Compound  Case  Method  Remark  Core-level N 1s binding-energy shift (relative to N bonded to H, C and N in gaseous benzotriazole) [eV]  Initial-state part of the N 1s shift (relative to N bonded to H, C and N in gaseous benzotriazole) [eV]  Final-state (screening) part of the N 1s shift (relative to N bonded to H, C and N in gaseous benzotriazole) [eV]
amorphous SiO2 bearing 4.1 OH groups per square nanometer  N atom (in a molecule with no bond to the surface; bonded to H, N and C) of intact adsorbed benzotriazole, adsorption density 0.69 nm⁻²  r2SCAN ΔSCF on r2SCAN+rVV10 geometries  not checked against measurements; one small patch, and a learned potential made the glass; the surface is metastable, as it has a lower form  0.08  0.89  -0.81